DFT results

PBEsol run on CrWN2 (Pmm2), -1% uniaxial strain along [010] finished: first-shell N bond distance (max.) = 2.125 angstrom, mean strain normal to the load axis = 0.203 %
PBE run on ordered Ga0.875Al0.125N (Cm, monoclinic), uniaxially strained by -0.5% along [010] finished: first-shell N bond distance (max.) = 1.980 angstrom, mean strain normal to the load axis = 0.115 %
PBE run on ordered ZnSn0.25Ge0.25Si0.5N2 (P1, triclinic) finished: first-shell N bond distance (max.) = 2.111 angstrom
PBE run on K3NaCu4Mo4N8 (I-4m2) (remark: doubtful) finished: first-shell N bond distance (max.) = 2.180 angstrom
PBE run on ordered Hf0.2Ti0.8N (Immm, orthorhombic), under 4 GPa pressure finished: first-shell N bond distance (max.) = 2.196 angstrom, relative volume change = -1.438 %
PBEsol run on Sc2AlN3 (C2/m), -1.5% uniaxial strain along [100] finished: first-shell N bond distance (max.) = 2.255 angstrom, mean strain normal to the load axis = 0.293 %
r2SCAN run on ordered Sc0.8In0.2N (Immm, orthorhombic), +1.5% (001) biaxial strain finished: first-shell N bond distance (max.) = 2.334 angstrom, (001) out-of-plane strain = -0.718 %
PBE run on Ti2N2O (Cmc21, orthorhombic), uniaxially strained by -1% along [001] finished: first-shell N bond distance (max.) = 1.927 angstrom, mean strain normal to the load axis = 0.321 %
PBEsol run on Ta6CN5 (P2/m), at 1.5 GPa finished: first-shell N bond distance (max.) = 2.224 angstrom, relative volume change = -0.424 %
PBE run on ordered In0.4Ga0.4Al0.2N (C2221, orthorhombic), uniaxially strained by -0.5% along [010] finished: first-shell N bond distance (max.) = 2.160 angstrom, mean strain normal to the load axis = 0.184 %
r2SCAN run on TaNb4N5 (Cm), -2% uniaxial strain along [001] finished: first-shell N bond distance (max.) = 2.245 angstrom, mean strain normal to the load axis = 0.449 %
PBE run on BaCeNCl3 (Ima2), +1.2% biaxial strain in the (001) plane finished: first-shell N bond distance (max.) = 2.122 angstrom, (001) out-of-plane strain = -0.878 %
PBE+D3(BJ) run on AlB3N4 (Imm2), at 2 GPa finished: first-shell N bond distance (max.) = 1.565 angstrom, relative volume change = -5.490 %
r2SCAN run on HfZr2Ti3N6 (Cm, monoclinic), -3% (001) biaxial strain finished: first-shell N bond distance (max.) = 2.317 angstrom, (001) out-of-plane strain = 1.860 %
PBEsol run on Ti2N2S (Cmc21, orthorhombic), under 8 GPa pressure finished: first-shell N bond distance (max.) = 2.006 angstrom, relative volume change = -20.25 %
PBEsol run on Ga2NP (Pm, monoclinic), -2% (100) biaxial strain finished: first-shell N bond distance (max.) = 2.204 angstrom, (100) out-of-plane strain = 1.618 %
PBEsol run on Li3FeN2 (Ibam), at 4 GPa finished: first-shell N bond distance (max.) = 2.099 angstrom, relative volume change = -3.385 %
r2SCAN+D3(BJ) run on NbNBr (Pmn21) finished: first-shell N bond distance (max.) = 2.070 angstrom
PBE run on ordered Sn0.5Ge0.5N (Ima2, orthorhombic) finished: first-shell N bond distance (max.) = 1.925 angstrom
PBEsol run on ordered Si2.5Ge0.5N4 (Pm, monoclinic), uniaxially strained by -1.2% along [010] finished: first-shell N bond distance (max.) = 1.832 angstrom, mean strain normal to the load axis = 0.230 %
PBE run on Mg7SiN6 (Ibam), -1.6% biaxial strain in the (001) plane finished: first-shell N bond distance (max.) = 2.219 angstrom, (001) out-of-plane strain = 1.642 %
PBEsol run on Zn2BiNbN4 (Pm, monoclinic) finished: first-shell N bond distance (max.) = 2.366 angstrom
PBEsol run on MgGa2GeN4 (Pmm2), -1% biaxial strain in the (001) plane finished: first-shell N bond distance (max.) = 2.085 angstrom, (001) out-of-plane strain = 1.147 %
PBE run on ZrGeSi4N8 (Pm, monoclinic), -2.4% (001) biaxial strain finished: first-shell N bond distance (max.) = 1.879 angstrom, (001) out-of-plane strain = 1.758 %
PBEsol run on In2Ga5AlN8 (Cm), +3% biaxial strain in the (100) plane finished: first-shell N bond distance (max.) = 2.177 angstrom, (100) out-of-plane strain = -1.682 %
PBE+D3(BJ) run on AlB7N8 (Cm, monoclinic), under 4 GPa pressure finished: first-shell N bond distance (max.) = 1.537 angstrom, relative volume change = -11.64 %
PBE run on ordered Ta0.5Nb0.5N (C2, monoclinic), uniaxially strained by -3.6% along [100] finished: first-shell N bond distance (max.) = 2.267 angstrom, mean strain normal to the load axis = 0.821 %
PBE run on ordered In0.5Ga0.25Al0.25N (Cm, monoclinic), uniaxially strained by +2.25% along [100] finished: first-shell N bond distance (max.) = 2.200 angstrom, mean strain normal to the load axis = -0.595 %
PBEsol run on Ge5SiN8 (Pm), -2.4% biaxial strain in the (001) plane finished: first-shell N bond distance (max.) = 1.860 angstrom, (001) out-of-plane strain = 1.944 %
r2SCAN run on HfZr6TiN8 (P2/m), -1.5% uniaxial strain along [010] finished: first-shell N bond distance (max.) = 2.328 angstrom, mean strain normal to the load axis = 0.395 %
PBEsol run on Hf6ZrTaN8 (Fmm2) finished: first-shell N bond distance (max.) = 2.271 angstrom
PBEsol run on GeSi2N4 (Pm), -2% biaxial strain in the (100) plane finished: first-shell N bond distance (max.) = 1.825 angstrom, (100) out-of-plane strain = 1.579 %